Simulation summary

saddle point for B diffusing into stepped Ru(10-15), 1.0 B atoms/nm², between its most stable site up to 2.15 Å deep and that 2.15 to 4.3 Å deep; rev-vdW-DF2; maximum host-atom displacement Δr_max 0.34 angstrom; E_strain(host) 2.16 eV